First-principles data

r²SCAN predicts that NaAgCO3 (C2/c) has an average net Bader charge per Na atom of 0.90 e, an average net Bader charge per Ag atom of 0.56 e, an average net Bader charge per C atom of 2.35 e and an average net Bader charge per O atom of -1.27 e.

r2SCAN+rVV10 gives RbHfSe3 (C2/m) a V/N of 30 A^3/atom.

r²SCAN predicts that Zr3MnCo7Ir (R3m) has a Zr 4d orbital occupancy per atom of 3.2, a zirconium 4d band centre (filled states only, Fermi level at zero) of -2.65 eV, a Mn 3d orbital occupancy per atom of 5.5, a manganese 3d band centre (filled states only, Fermi level at zero) of -2.96 eV, a Co 3d orbital occupancy per atom of 7.8 and a cobalt 3d band centre (filled states only, Fermi level at zero) of -2.48 eV.

r²SCAN gives BiPtInO6 (P4_2nm) a density of states at the Fermi energy of 0.040 per eV per atom.

r²SCAN gives K4Au7Ge2 (R-3m) a DOS at the Fermi level (SOC included) of 0.23 per eV per atom.

HSE gives CaBiCuS3 (P2_1/m) a calculated direct band gap of 1.97 eV, a calculated E_gap with SO coupling of 1.22 eV and a calculated min. direct gap (incl. SOC) of 1.22 eV.

r²SCAN gives La2ScAlO (P4/mmm) an Im ε_inter at ħω = 0.5 eV of 24, an Im ε_inter at ħω = 0.75 eV of 29, an Im ε_inter at ħω = 1 eV of 42, an Im ε_inter at ħω = 1.25 eV of 33, an Im ε_inter at ħω = 1.5 eV of 24 and an Im ε_inter at ħω = 2 eV of 19.

r²SCAN predicts that Ce2Ni5C3 (P4/mbm) has a density of states at the Fermi energy of 0.72 per eV per atom.

r²SCAN predicts that Li2BeCl4 (Pnma) has an electron band mass of 0.51 m_e.

r²SCAN gives Y3Co7Al2 (R-3m) an average Bader volume of Y of 14.7 Å3, an average Bader volume of Co of 17.2 Å3 and an average Bader volume of Al of 8.8 Å3.

r²SCAN predicts that EuMg3SiN4 (I41/a) has a Si–N nearest-neighbor distance of 1.76 angstrom, a Mg–N nearest-neighbor distance of 2.00 angstrom and a Eu–N nearest-neighbor distance of 2.63 angstrom.

r²SCAN predicts that YScRh2 (P4/mmm) has an Y 4d orbital occupancy per atom of 2.1, an yttrium 4d band centre (filled states only, Fermi level at zero) of -2.80 eV, a Sc 3d orbital occupancy per atom of 1.7, a scandium 3d band centre (filled states only, Fermi level at zero) of -2.46 eV, a Rh 4d orbital occupancy per atom of 8.4 and a rhodium 4d band centre (filled states only, Fermi level at zero) of -2.69 eV.